Computed values

[PBE] SrSnO2 (P2_1/m), +1.5% shear strain between [001] and [010]: mean electron mass = 0.97 m_e
[TPSS] RbGeI3 (Pm-3m), on the lattice of CsGeI3: mean electron mass = 0.11 m_e
[PBE] Pb2MgMoO6 (I4/m), -3% biaxial strain in the (001) plane, other dimensions held: mean electron mass = 1.02 m_e
[PBEsol] CuInW2O8 (C2/c), +1.2% biaxial strain in the (100) plane (remark: doubtful): mean electron mass = 1.57 m_e
[TPSS] Rb2Mg8YLuSb8 (C2/m): mean electron mass = 0.28 m_e
[PBEsol] HfZrS4 (P2/m), +1% biaxial strain in the (100) plane (remark: doubtful): mean electron mass = 0.59 m_e
[PW91] PbSO4 (Pmn2_1): mean electron mass = 0.79 m_e
[LDA] SrGeO3 (R32): mean electron mass = 0.33 m_e